bixbyite Sc2O3, H_{O} by DD-RSH-CAM (remark: this method missed its lab check on levels) => FWHM at room temperature of the luminescence from hole capture by a centre of charge 0 0.71 eV
a-In–Ga–Zn–O with cation ratio In:Ga:Zn = 2:1:1, Ga atom (with a share of the trapped electrons; neighbours O at 1.86, 1.93 and 1.97 Å; nearest metal In at 2.76 Å; 3.13 Å from the defect) at interstitial H (charge -1; as a hydroxyl; nearest metals Zn at 2.5 Å, Ga at 2.8 Å, In at 2.8 Å, In at 3.0 Å and In at 3.0 Å) by HSE06 ΔSCF on r²SCAN geometries (remark: not checked against measurements; a learned potential made the glass; it may ionize in a larger cell; metals trap two of the electrons, and in HSE06 such forms are almost never as stable as charge +1; without the cell's charged background, about 0.2 eV higher per unit of positive charge) => gallium 2p core-level binding energy minus its mean value in the film without defects -0.52 eV